Calculated properties

gaseous NiI, name: nickel monoiodide by r²SCAN-D4//ωB97X-D3(BJ) (remark: not checked against measurements; the double hybrid and the other functionals disagree; includes a large, rough spin-orbit shift; a ground state's spin is unsure) → adiabatic ionization energy (AIE) 8.12 eV
aqueous cleavage of the Si-N bond of Si(NH2)3-NH2 (a cluster model of silicon nitride) by H2O2 (keeping its O-O bond), explicit solvation by 3 further H2O, 1 mol dm⁻³ etchant, by an associative mechanism by r²SCAN-D4/SMD//B3LYP-D4 (remark: this method missed its lab check; the change with temperature is unreliable; ωB97M-V's Si-N barriers are far below those from measured etch rates) → lg(k/s⁻¹) per bond from Eyring theory at 80 °C and c(etchant) = 1 mol/L 5.4